Computed values

| Compound | Space group | Method | Calculated VBM–CBM gap [eV] |
|---|---|---|---|
| Cu2InBSe4 | I-42m | hybrid DFT (HSE06) | 0.82 |
| Gd₃In₅O₁₂ | Ia3̄d, #230 | hybrid DFT (HSE06) | 3.40 |